[DFT (r2SCAN)] Pt2Ge3 (space group R-3c): plasma energy = 3.17 eV, RMS Fermi velocity = 5.28 ×10⁵ m/s, λ × ρ_0 = 28.4 ×10⁻¹⁶ Ω m², smallest principal plasma frequency = 2.84 eV, Drude plasma energy (maximum over directions) = 3.32 eV, ρλ along the most favorable axis = 26.7 ×10⁻¹⁶ Ω m²
[DFT (r2SCAN)] Hf3 In1 Zn2 (space group P4/mmm): single-crystal elastic constant C11 = 156 GPa, single-crystal elastic constant C12 = 90.6 GPa, single-crystal elastic constant C13 = 96.7 GPa, single-crystal elastic constant C33 = 139 GPa, single-crystal elastic constant C44 = 76.3 GPa, single-crystal elastic constant C66 = 53.1 GPa